At the HSE06+SOC level, electrons in BaAgAuGeSe4 [C2, no. 5] shows a thermoelectric power (TEP) at 900 K with doping of 1e+18 per cubic centimetre of -491 μV K⁻¹, a thermoelectric power (TEP) at 900 K with doping of 1e+19 per cubic centimetre of -367 μV K⁻¹, a thermoelectric power (TEP) at 900 K with doping of 1e+20 per cubic centimetre of -193 μV K⁻¹ and a thermoelectric power (TEP) at 900 K with doping of 1e+21 per cubic centimetre of -88 μV K⁻¹.